When monoclinic AlInGa₁₀P₈As₄ (Cm) is calculated with DFT-HSE06 (remark: doubtful: it includes the strain energy of another functional's geometry), the ΔH_mix relative to InGa₅P₄As₂ (P3m1) and AlGa₅P₄As₂ (P3m1) is -2.083 meV per atom.